{"formula": "Mn₄IrTe₅", "sg": "P6₃/mmc", "xc": "r²SCAN", "mean atomic volume [Å³ per atom]": 23.4}
{"formula": "La₂VTe₅", "sg": "Pbam", "xc": "r2SCAN+rVV10", "mean atomic volume [Å³ per atom]": 29.9}
{"formula": "CoPd₂ZrO₆", "sg": "C2/m", "xc": "r2SCAN+U", "mean atomic volume [Å³ per atom]": 11.4}
{"formula": "NiScAlS4", "sg": "P4122", "xc": "r2SCAN+rVV10", "mean atomic volume [Å³ per atom]": 18.6}